Calculated properties

* C16H10ZnN4S4 in C2, +1% biaxial strain in the (010) plane: r2SCAN+D3(BJ)-ATM harmonic average of the effective mass of holes over crystal directions 4.286 m0, elastic strain energy 0.083 meV/atom, half-trace of the in-plane stress tensor (compression negative) 0.122 GPa
* MgBeZn2S4 in #121: GGA-PBEsol harmonic average of the effective mass of holes over crystal directions 0.464 m0, G_H 33.69 GPa, Hill Young's modulus E_H 88.18 GPa, stiffness matrix element C11 110.6 GPa, stiffness matrix element C12 62.93 GPa
* Cd6S2Se3Te in Pm, +1.6% uniaxial strain along [001]: PBEsol+D3 harmonic average of the effective mass of holes over crystal directions 0.177 m0
* GaAl4As2Sb3 in #119: AK13 harmonic average of the effective mass of holes over crystal directions 0.265 m0
* KAlO2 in P63/mmc: mBJ harmonic average of the effective mass of holes over crystal directions 2.721 m0
* delafossite copper indium oxide in #166, +3.38% shear deformation between [0001] and [11-20]: r²SCAN (remark: doubtful) harmonic average of the effective mass of holes over crystal directions 3.123 m0
* Mg2Be4Se3Te3 in #156: rSCAN harmonic average of the effective mass of holes over crystal directions 0.470 m0
* Ba2LaBiO6 in #148: TM (remark: doubtful) harmonic average of the effective mass of holes over crystal directions 1.545 m0
* LiCa4TaNb2O12 in #139: GGA-PBEsol (remark: doubtful) harmonic average of the effective mass of holes over crystal directions 1.235 m0
* HfZr2S5Te in #1, +1% biaxial strain parallel to (001): optPBE-vdW harmonic average of the effective mass of holes over crystal directions 0.384 m0
* NaNbS2 in #187, -1% biaxial strain parallel to (0001): GGA-PBEsol harmonic average of the effective mass of holes over crystal directions 0.673 m0, elastic strain energy 2.273 meV/atom, half-trace of the in-plane stress tensor (compression negative) -2.099 GPa
* Ba2Bi2O5 in #14, at p = 4.5 GPa: r²SCAN harmonic average of the effective mass of holes over crystal directions 1.455 m0